r2SCAN predicts that a neutral V_{O} center (next to 3 Pt) in a sheet of MnPt3O8 (36-atom simulation cell) (remark: not the ground state) has an ionisation energy of 7.44 eV.
r2SCAN+D3(BJ)-ATM gives a RhAl3S6(11-20) slab (R-3, rhombohedral) (9.0 Å slab) an ionisation energy of 6.56 eV.